Computed values

According to hybrid DFT (HSE06), lanthanum replacing hafnium in baddeleyite-type HfO2 (charge +1, spin 1, about C1 symmetry, nucleus: O with 3 Hf at 2.08 to 2.25 Å and 1 O at 2.29 Å, 2.29 Å from the atom with the most spin) (remark: a lower, rearranged state exists) has a spin-up minus spin-down p occupation in the atom's PAW sphere of 0.362 electrons.
According to hybrid DFT (HSE06), C on O's site next to Ge on Si's site in alpha-quartz SiO2 [P3221] (charge -1, spin 1/2, about C1 symmetry, nucleus: O with 1 Si at 1.59 Å and 1 Ge at 1.78 Å, 3.01 Å from the atom with the most spin) has a spin-up minus spin-down p occupation in the atom's PAW sphere of 0.014 electrons.
According to hybrid DFT (HSE06), a vacancy of N next to a vacancy of Si in β-Si3N4 [P63/m] (charge 0, spin 1/2, on the N site with 3 Si at a mean 1.73 Å, about Cs symmetry, nucleus: N with 3 Si at 1.70 to 1.75 Å, 2.7 Å from the atom with the most spin, mean of 2 alike) has a spin-up minus spin-down p occupation in the atom's PAW sphere of 0.032 electrons.